First-principles data

| compound | space group | system | method | result |
|---|---|---|---|---|
| CdGaNO | #29 | Pb_Ga, 1 out of 8 | r2SCAN+rVV10 | substitution energy E_sub 3.48 eV |
| TlMnAsI6 | P312 | - | DFT-PBEsol | max. atomic spin moment ms 4.421 μ_B |